| formula | space group | functional | formation energy [eV/atom] |
|---|---|---|---|
| PtSSe | P3m1, No. 156 | LDA | -0.44 |